At the LDA level, Zn2CdS2Se [I-4m2, no. 119] (pressure: 2 GPa) shows a theoretical band gap Eg of 1.19 eV.
At the HSE06 level, MgZnSe2 [P-4m2] (3 + 3 superlattice) shows a theoretical band gap Eg of 2.87 eV.
According to HSEsol, PtBaSe [P6_3/mmc, no. 194] has a theoretical band gap Eg of 0.00 eV.
At the HSE12s level, NbYSe4 [I4_1/a, no. 88] shows a theoretical band gap Eg of 1.10 eV.
According to LDA, Sc3Y5O4 [C2, no. 5] has a theoretical band gap Eg of 0.00 eV.
At the HSE06 level, Zr5Mo [C2/m] (-1.2% biaxial strain in the (001) plane) shows a theoretical band gap Eg of 0.00 eV.
At the HISS level, kesterite SnZnCu2Se4 (applied [110]–[001] shear of +4.5%) shows a theoretical band gap Eg of 1.33 eV. Experiment gives unstrained SnZnCu2Se4 (tetragonal, I-4) a band gap of 1.0 eV.
At the HSE06 level, Al2GaInN4 [P-42m, no. 111] (biaxial ε∥ = +2.4%, (110) plane) shows a theoretical band gap Eg of 2.73 eV.
According to HSE06, ZnHgTe2 [R3m, no. 160] has a theoretical band gap Eg of 0.78 eV.
According to RS-DDH, cotunnite HfO2 [Pnma] has a theoretical band gap Eg of 5.15 eV. In the lab, HfO2 (phase not stated) shows a band gap of 5.5 eV.
According to HISS, rock-salt InN [Fm-3m, no. 225] (uniaxially strained by -0.5% along [111]) has a theoretical band gap Eg of 2.05 eV. Experiment gives unstrained InN (phase not stated) a band gap of 0.7 eV (approximate, revised value).
At the B3PW91 level, BiAgCaSr [F-43m, no. 216] (remark: doubtful) shows a theoretical band gap Eg of 0.58 eV.
According to HSE06, Ge5S2Te3 [Cm, no. 8] has a theoretical band gap Eg of 0.82 eV.
At the r2SCAN level, RhCu2Ag2 [C2/m] shows a theoretical band gap Eg of 0.00 eV.
According to PBEsol+D3(BJ)+SOC, BiAu2K3CsSb [Pm, no. 6] has a theoretical band gap Eg of 0.67 eV.
At the DD-RSH-CAM level, Li2Rb2GeO4 [C2/m, no. 12] (same cell size and shape as Rb2Li2PbO4) shows a theoretical band gap Eg of 5.19 eV.